Task: estimate the r²SCAN+U result for FeVO(PO4) (C2/c, no. 15).
Answer: mean atomic volume 11 Å³ per atom

Task: estimate the HSE06 result for KLiZnO2 (I-4m2, no. 119).
Answer: mean atomic volume 13 Å³ per atom